| formula | space group | case | method | remark | result |
|---|---|---|---|---|---|
| Sc3Al2N5 | C2/m | neutral Al-on-Sc antisite (site 1 of 2), 30-atom cell | GGA-PBE | - | calculated largest energy gap near the Fermi level 0.793 eV; calculated HOMO-LUMO gap 0.793 eV |
| NbSSe | P-6m2 | I_{Se} defect, site fraction 1/8 | rev-vdW-DF2 | doubtful: it includes the strain energy of another functional's geometry | substitutional energy -0.23 eV |